{"compound": "Al₂Co₂Si", "space_group": "P3̄m1, No. 164", "method": "DFT (LDA)", "remark": "doubtful: it includes the strain energy of another functional's geometry", "heat of formation [eV/atom]": -0.6}
{"compound": "double perovskite NbYBa₂O₆", "system": "+1% uniaxial strain parallel to [111]", "method": "GLLB-SC", "average electron effective mass [mₑ]": 0.83}
{"compound": "Ga₄In₄As₆BiSb", "space_group": "Pm, No. 6", "method": "rSCAN", "calculated electronic band gap [eV]": 0.0}
{"compound": "SrGeF₆", "space_group": "R3̄m, No. 166", "method": "SOGGA", "mean atomic volume [Å3/atom]": 12}